Computed values

compound  symmetry  system  theory  remark  result
P at the Σ7 (321)[-111] symmetric tilt grain boundary in fcc Cu  -  one solute atom per 0.96 nm²  DFT-PBEsol  only its sign in r2SCAN was checked against measurements  Rice-Wang change in work of separation per solute atom, solute at its most stable site on either fracture surface (negative if embrittling) -0.51 eV
unmodified (-111) face of monoclinic-phase HfO2  -  ligand transfer O* + BBr3 → O-BBr2* + Br*, which hands Br to a top Hf atom (originally bonded to 6 O), 1.31 nm² surface cell  transition-state theory on RPBE//r2SCAN+rVV10  not checked against measurements; a higher saddle may lie on the way; the saddle covers only a later part of the step  lg(k/s⁻¹) at 150 °C, reactant already adsorbed 9.6; lg(k/s⁻¹) at 250 °C, reactant already adsorbed 10.2; lg(k/s⁻¹) at 350 °C, reactant already adsorbed 10.6
the aqueous oxidation of the Ge-Ge bond of Ge(OGeH3)2(GeH3)-GeH3 (a cluster model of germanium under its native oxide) by H2O2  -  3 further explicit waters, etchant at 1 mol/L, multistep oxidation  LC-ωPBE-D3(BJ)/SMD//B3LYP-D4  this method missed its lab check; the change with temperature is unreliable; ωB97M-V's barriers for Ge and SiGe are far above those from measured etch rates  log₁₀(k_TST/s⁻¹) per bond (80 °C, [etchant] = 1 M) -11.2
Li-Ta co-doped h-BN-like AlN (8.33% Li, 8.33% Ta of cation sites), constrained to be planar  -  zero external stress, random alloy modelled by one Al40Li4Ta4N48 SQS  HSE06 on r2SCAN+rVV10 geometries  not checked against measurements  valence-band maximum relative to that of the wurtzite phase, aligned at the anions 0.26 eV; conduction band edge position relative to the wurtzite conduction band edge, aligned at the anions 0.42 eV
fluorinated β-Ga2O3(010) with 11.6×10¹⁴ F/cm²  -  ligand transfer F* + B(CH3)3 → CH3* + BF(CH3)2, which hands CH3 to a top Ga atom (originally bonded to 3 F and 2 O), 1.37 nm² surface cell  r2SCAN+rVV10  this method missed its lab check on barriers; the surface is metastable, as it has a lower form  intrinsic barrier from the adsorbed state 0.36 eV; ETS relative to the separated reactants -0.27 eV; Ea,rev (from the adsorbed products) 1.46 eV; overall energy barrier, desorption included (largest energy rise from any state to any later state) 1.20 eV
low quartz (SiO2)  -  complex formed by Al at the Si position and a H interstitial defect (Al_Si–H_i), net magnetization 1 μB (q = -1), 0 μB (q = -2)  DFT (r2SCAN)  one charge is never the lowest (negative U); the pair isn't bound at some charges; one vibration describes it poorly; such values missed their lab check  Huang–Rhys factor S for relaxation in charge state -1 from the geometry of charge state -2 57; effective phonon energy at charge -1, -1/-2 configuration coordinate 37 meV; Huang–Rhys factor S for relaxation in charge state -2 from the geometry of charge state -1 32; effective phonon energy at charge -2, -1/-2 configuration coordinate 73 meV; photoluminescence linewidth at 0 K for recombination of a valence-band hole with the defect in charge state -2 0.66 eV
Al2SiO5 on (0001) GaN  -  N atom (bonded to 3 Ga at 1.90 to 1.92 Å and 1 Al at 2.06 Å; 3.3 Å from the defect's centre; 1.0 Å into the GaN from the interface at the N face (000-1) of GaN) at an N dangling bond (backed by three Ga) with S in place of the N (charge 0; 0.6 Å into the GaN from the interface at the N face (000-1) of GaN) in a stack  hybrid DFT (HSE06)  one small model of the interface  q_IAO(N) in the ground state -0.89 e
aqueous cleavage of the Si-Si bond of SiH3-SiH3 (a cluster model of silicon) by F⁻  -  associative pathway, 6 additional explicit waters, etchant concentration 1 mol/L  ωB97M-V/SMD//B3LYP-D4  this method missed its lab check  product complex (PC) electronic energy relative to infinitely separated reactants -93.0 kJ/mol
amorphous indium-gallium oxide (1:5 In:Ga)  -  O atom (bonded to 1 In and 2 Ga; to 1 In and 1 Ga without the defect; 3.47 Å from the defect) at interstitial H (charge -1; as H on metal; nearest metals Ga at 1.7 Å, Ga at 1.8 Å, Ga at 2.7 Å, Ga at 3.2 Å and Ga at 3.2 Å)  LAK on r2SCAN geometries  such values missed their lab check; a learned potential made the glass; usually not the lowest form at this charge  ¹⁷O QCC (C_Q) 5.24 MHz
(10-10) surface of fluorinated wurtzite-type ZnO, 11.9 F atoms/nm²  -  ligand transfer F* + B(OCH3)3 → OCH3* + BF(OCH3)2, which hands OCH3 to a top Zn atom (originally bonded to 4 F and 1 O), 1.34 nm² surface cell  r2SCAN+rVV10  the surface is metastable, as it has a lower form  difference in zero-point energy between the transition state and the adsorbed state (TS minus adsorbed) -0.01 eV; ZPE contribution to the adsorption energy of the unreacted adsorbed state 0.02 eV; ΔZPE of reaction (separated reactants → separated products) -0.01 eV
ordered Hf0.5Zr0.5O2  Pc, monoclinic  complex formed by Si at the Hf position and a Hf monovacancy (SiHf–VHf), polar orthorhombic phase, Hf and Zr in alternate (001) planes, charge -4, C1 symmetry, local vibrational mode: the highest of 3, mainly a stretch of O-Si  RPBE at r2SCAN's lattice  its lab check passed, but had no case like this  harmonic frequency 1028 cm^-1
Mg-Si co-doped h-BN-like AlN (8.33% Mg, 8.33% Si of cation sites), constrained to be planar  -  in-plane lattice fixed to that of wurtzite (0001) at 0% biaxial strain, one Al40Mg4Si4N48 special quasirandom structure  HSE06 on r2SCAN+rVV10 geometries  not checked against measurements  highest occupied eigenvalue with the wurtzite film's set to zero (anion alignment) 1.18 eV; conduction band minimum relative to that of the wurtzite film, aligned at the anions 0.79 eV
pyridine adsorbed on hydroxylated tetragonal SrTiO3(001), SrO-ended, with 3.3 OH that bridge two Sr and 3.3 lattice OH per nm²  -  adsorbed as the whole molecule, 0.83 per square nanometre  ωB97M-V//r2SCAN+rVV10  not checked against measurements; the real surface's reconstruction is left out; the surface is metastable, as it has a lower form  ΔE_ads (negative means binding) -0.84 eV
monoclinic HfO2(001) film on an amorphous SiO2 substrate  -  Si atom (bonded to 3 O at 1.62 to 1.64 Å and 1 Si at 2.42 Å; 1.4 Å from the defect's centre; 6.1 Å into the amorphous SiO2 from the interface) at an O vacancy (charge 0; 6.2 Å into the amorphous SiO2 from the interface) in a stack  PBEsol ΔSCF on HSE06 geometries  atoms' shifts narrowly missed their lab check; one small model of the interface; the frozen core made Si's shifts 12% too large in test molecules  Si 2p BE shift vs. the same atom without the defect -0.65 eV; initial-state component of the Si 2p CLS vs. the same atom in the defect-free cell -0.18 eV; final-state (screening) contribution to the Si 2p binding energy shift relative to the same atom in the defect-free structure -0.47 eV
reaction Al(dmap)(CH3)2* → Al(CH3)2* + dmap* on Al/Cu-terminated θ-CuAl2(101)  -  dmap: 1-dimethylamino-2-propoxide  r2SCAN+rVV10//rev-vdW-DF2  this method puts whole depositions too far uphill  ΔE_rxn (species adsorbed separately) 0.26 eV
a-InGaZnO (In:Ga:Zn = 2:3:1)  -  O atom (bonded to 1 In and 2 Ga; 3.38 Å from the defect) at interstitial H (charge -1; as a hydroxyl; nearest metals Ga at 2.3 Å, In at 2.7 Å, In at 2.8 Å, In at 3.1 Å and Ga at 3.2 Å)  HSE06 on r2SCAN geometries  such values missed their lab check; a learned potential made the glass; it may ionize in a larger cell; metals trap two of the electrons, and in HSE06 such forms are almost never as stable as charge +1  ¹⁷O QCC (C_Q) 4.14 MHz
CF3C(O)2CC(CF3)O* → CC(CF3)O* + CF3C(O)O* on Rh(100)  -  -  r2SCAN+rVV10//rev-vdW-DF2  not checked against measurements  ΔE_rxn (species adsorbed separately) -0.51 eV
interstitial H near the interface of pseudomorphic Al0.25Ga0.75As on GaAs(001)  -  2.8 Å into the Al0.25Ga0.75As from interface 1, bonded to 1 As + 1 Ga at charge +1, bonded to 1 Al at charge -1  DFT (r2SCAN)  one site in one model; one charge is only metastable; its depth differs with its charge; the same calculation in HSE06 missed its lab check  defect transition level (+1/0) above EV of GaAs 0.93 eV
(0001) surface of β-Si3N4 with 6.0 NH2 nm⁻² and 6.0 NH nm⁻²  -  etch step (*N)2SiF2 + HF(g) → (*N)SiF3 + *NH (HF breaking the Si-N back bond; once the site has reacted with 1 HF; the site also has a dative bond to *NH2), 1.50 nm² surface cell  r2SCAN+rVV10  not checked against measurements  E_ads before reaction (negative = bound) -0.89 eV; reaction energy from the separated reactants to the product -1.04 eV
Al2O3 on the As-terminated In0.5Ga0.5As(001) surface  -  As atom (bonded to 1 Ga at 2.48 Å, 1 In at 2.69 Å and 1 Al at 2.73 Å; 2.3 Å from the defect's centre; 0.8 Å into the In0.5Ga0.5As from the interface) at an As dangling bond (backed by one Al, one Ga and one In) with added OH (charge -1; spin moment 1 μB; 0.1 Å into the In0.5Ga0.5As from the interface) in a stack  r2SCAN ΔSCF on HSE06 geometries  atoms' shifts narrowly missed their lab check; one small model of the interface; the alloy is an ordered stand-in; the mean of any spin-split line; the passivant doesn't stay bonded at the defect; the defect has rebonded away from its first site  ΔBE(As 3d) vs. the interior average of defect-free In0.5Ga0.5As -0.37 eV
MgAl2O4 spinel  Fd-3m, cubic  Ti interstitial defect (Ti_i)  r2SCAN with HSE06 band edges  a lower state may be missing; less sure for a partly filled d or f shell; an unsure finite-size correction; the host's gap may be too narrow  (4+/3+) charge transition level above the VBM 2.67 eV; (4+/3+) charge transition level below the CBM 4.51 eV; (3+/2+) charge transition level above the VBM 4.29 eV; (3+/2+) charge transition level below the CBM 2.89 eV
the aqueous oxidation of the Si-Si bond of SiF2-Si on an edge of a ten-atom cage cut from silicon and capped with H, as on a (100) face (a cluster model of silicon) by peracetic acid with HF  -  3 further explicit waters, etchant at 1 mol/L, its parts already together, multistep oxidation  B3LYP-D4/C-PCM  this method missed its lab check  rise in G at 25 °C evaluated between the same two points as the ωB97M-V barrier 47.3 kJ/mol
the reaction Ru(PF3)2* → Ru(PF3)* + PF3* on Ru/Si-terminated CsCl-type RuSi(110) precovered with 14.4 Si per nm²  -  0.97 nm² cell  r2SCAN+rVV10//rev-vdW-DF2  the same calculation in rev-vdW-DF2 missed its lab check on clean surfaces' barriers; the barrier may be too high, as the path starts above the reactants' lowest state; the surface itself rearranges; the clean surface was searched harder than the layer; it binds differently on the clean surface; the clean surface's value is doubtful  transition-state energy relative to that on the clean surface, both referenced to the gas phase -0.84 eV
C  Fd-3m  Ni on C's site, charge 0, spin 1, about C3v symmetry, nucleus: C with 4 C at 1.52 to 1.55 Å, 3.91 Å from the atom with the most spin, mean of 6 alike  r2SCAN on HSE06 geometries  in a test radical the isotropic part was over 25% off the all-electron value  ¹³C Fermi contact term a 14.0 MHz; dipolar part of the ¹³C hyperfine interaction, (A∥ − A_iso)/2 1.89 MHz
amorphous indium-zinc oxide (2:1 In:Zn)  -  O atom (neighbours Zn at 2.03 Å (which has 4 O), In at 2.14 Å (5 O), In at 2.25 Å (6 O), In at 2.29 Å (6 O); 2.67 Å from the defect) at an O vacancy (charge 0; the missing O was bonded to 3 In and 1 Zn; nearest metals In at 1.7 Å, In at 2.2 Å, Zn at 2.3 Å, In at 2.7 Å and Zn at 3.4 Å)  r2SCAN with half a core hole  such values missed their lab check; a learned potential made the glass; it may ionize in a larger cell  defect-induced shift of the same atom's O K-edge onset -0.01 eV; ΔE_centroid (O K-edge XAS, relative to the same atom without the defect) -0.39 eV
silicon (amorphous, hydrogenated, 10 at.% H, cell formula H12Si108)  -  reaction Si-H + HCl → Si-Cl + H2 of one molecule with one Si-H bond, Si–H bond of 1.5 Å selected to give a low product energy, with 1 H and 3 Si around the attacked Si and 1 Si on the leaving H  r2SCAN on r2SCAN+rVV10 geometries  the same calculation in r2SCAN+rVV10 missed its lab check on reaction energies; a learned potential made the glass; some cells of the glass have a lower form  reaction energy ΔE (from the isolated molecule and bare glass, byproduct released as gas, negative if favorable) -0.74 eV
a bilayer of PtSSe (S-Pt-Se from the bottom) on PtSSe (Se-Pt-S from the bottom) in AcB CaB stacking  -  sites lettered from the bottom, anions in capitals  rev-vdW-DF2  not checked against measurements  Ev vs. top-surface vacuum level -5.203 eV; conduction band edge with respect to the vacuum level above the slab -4.584 eV
a-InGaZnO (In:Ga:Zn = 5:1:6)  -  O atom (bonded to 2 In and 1 Zn; 2.76 Å from the defect) at an O vacancy with one H 2.5 Å away (charge -1; as H on metal; the missing O was bonded to 3 In; the metals nearest to the vacant site are In at 1.9 Å, In at 2.2 Å, In at 2.4 Å, In at 2.5 Å and Ga at 3.6 Å)  HSE06 on r2SCAN geometries  such values missed their lab check; a learned potential made the glass; it may ionize in a larger cell; metals trap two of the electrons, and in HSE06 such forms are almost never as stable as charge +1; includes a lasting rearrangement of the glass  ¹⁷O QCC (C_Q) 5.54 MHz
single O2 molecule in an interstitial position in amorphous 1:2 In-Zn oxide  -  avg. of sites next to voids, EC − EF = 0, ref. O2(g)  HISS  a learned potential made the glass; not checked against measurements, and a related check on crystals missed; without dispersion  defect formation energy, q = 0 1.50 eV
second intermediate along the reaction coordinate for Ge–Si cleavage by HF2⁻ in water (SiGe modeled as a Ge(OH)F2-SiH3 cluster)  -  3 further explicit waters, etchant at 1 mol/L, associative path; at this point: adduct  ωB97M-V/SMD//B3LYP-D4  -  Ge-Si WBO (bond to leaving group) 0.88; intrinsic atomic orbital (IAO) charge on the Ge center 1.43 e; net atomic charge of the leaving Si from IAO population analysis 0.35 e
non-crystalline InGaZnO4 formed by cooling at 3 kelvin per picosecond  -  O atom (bonded to 1 In, 1 Ga and 1 Zn; 3.30 Å from the defect) at an O vacancy with one H 2.1 Å away (charge -1; as H on metal; the missing O was bonded to 2 In, 1 Ga and 1 Zn; the metals nearest to the vacant site are In at 1.3 Å, In at 2.1 Å, Ga at 2.3 Å, Zn at 2.7 Å and Ga at 3.4 Å)  HSE06 on r2SCAN geometries  such values missed their lab check; a learned potential made the glass; metals trap two of the electrons, and in HSE06 such forms are almost never as stable as charge +1  ¹⁷O QCC (C_Q) 4.56 MHz
gaseous TeHMe  -  name: hydrido(methyl)tellurium  G0W0@ωB97X-D3(BJ)//ωB97X-D3(BJ)  not checked against measurements  electron binding energy of occupied level 2, numbered downward from the highest with degenerate levels taken together 10.9 eV; electron binding energy of occupied level 3, numbered downward from the highest with degenerate levels taken together 12.4 eV; electron binding energy of occupied level 4, numbered downward from the highest with degenerate levels taken together 14.9 eV; electron binding energy of occupied level 5, numbered downward from the highest with degenerate levels taken together 19.1 eV; electron binding energy of occupied level 6, numbered downward from the highest with degenerate levels taken together 23.2 eV